Q: What does LDA give for the (11-20) surface of PbSiGe2 [R3m] (4.2 Å film) (remark: doubtful: it includes the strain energy of another functional's geometry)?
A: The surface energy is 0.77 J/m2.

Task: estimate the revTPSS result for a (010)-oriented Pb5S4Se surface [Immm] (5.9 Å film) (remark: doubtful: it includes the strain energy of another functional's geometry).
Answer: surface energy 0.14 J/m2

Task: estimate the PET-OMAD-S (machine-learned potential) result for a (10-10)-oriented w-boron nitride surface [P6_3mc] (11.0 Å film).
Answer: surface energy 2.28 J/m2

Task: estimate the PBE result for a (11-20)-oriented ZrAl surface [P-6m2] (9.2 Å film).
Answer: surface energy 1.25 J/m2

Task: estimate the PW91 result for a (010)-oriented CrTi2N3 surface [Immm] (6.3 Å film) (remark: doubtful: it includes the strain energy of another functional's geometry).
Answer: surface energy 1.18 J/m2

Experiment gives SiO2 (amorphous) a mean surface energy of 0.27 J/m² (surface enthalpy).
Q: What does non-SCC DFTB (tight binding) give for a (001)-oriented surface of stishovite (silicon dioxide) [P4_2/mnm] (8.1 Å film)?
A: The surface energy is 2.24 J/m2.

Task: estimate the SevenNet-l3i5 (machine-learned potential) result for a (110)-oriented half-Heusler SnAuSc surface [F-43m] (6.9 Å film).
Answer: surface energy 0.78 J/m2

Q: What does PBEsol give for the (010) surface of alpha-V2O5 [Pmmn] (11.7 Å film)?
A: The surface energy is 0.69 J/m2.